Computed values

r2SCAN+rVV10 gives V_{Se}^0 (next to 6 Sb) in GeSb2Se4 [R3m] (28-site supercell, all Δμ = 0 relative to the elemental phases) (remark: doubtful: it includes the strain energy of another functional's geometry) a defect formation energy of 1.87 eV.
DFT (PBEsol) gives neutral interstitial vanadium in α-VSr2O4 (35-site supercell, all Δμ = 0 relative to the elemental phases) a defect formation energy of 4.52 eV.
r2SCAN meta-GGA predicts that a neutral O interstitial in Cu [Fm-3m] (27-atom cell, from the pure elements) has a defect formation energy of 0.12 eV.
r2SCAN meta-GGA predicts that V_{P}^0 in Al4SbPAs2 [Pm] (32-site supercell, all Δμ = 0 relative to the elemental phases) has a defect formation energy of 4.70 eV.
r2SCAN+D3(BJ) predicts that a neutral Bi vacancy in BiTaS4 [Cm] (36-atom cell, from the pure elements) has a defect formation energy of 1.76 eV.
DFT (PBEsol) predicts that a neutral O interstitial in α-PbO2-type GeO2 [Pbcn] (24-atom cell, Ge-rich) has a defect formation energy of 6.57 eV.
r2SCAN meta-GGA predicts that Te_{i}^0 in rock-salt lead monotelluride [Fm-3m] (32-site supercell, μ_Te at the Te-rich limit) has a defect formation energy of 2.47 eV.
r2SCAN+rVV10 gives V_{Sn}^0 in a sheet of PtSnSe4 (biaxial strain ε∥ = -2%, cell size 36 atoms, pure-element references) (remark: doubtful: it includes the strain energy of another functional's geometry) a defect formation energy of 4.59 eV.
DFT (PBE) predicts that Si_{Mg}^0 (site 1 of 2) in Mg4GeSiO8 [P3m1] (28-site supercell, all Δμ = 0 relative to the elemental phases) has a defect formation energy of 5.09 eV.
SevenNet-0 (machine-learned potential) gives a neutral Se vacancy in a sheet of WSe2 (36-atom cell, W-rich) a defect formation energy of 1.44 eV.
SevenNet-0 (machine-learned potential) gives Zn_{i}^0 in zinc silicon nitride [P3m1] (36-site supercell, all Δμ = 0 relative to the elemental phases) a defect formation energy of 4.65 eV.
PBE+D3(BJ) gives a neutral S vacancy (6-fold site) in Bi4S3Te3 [P-1] (30-atom cell, from the pure elements) a defect formation energy of 2.17 eV.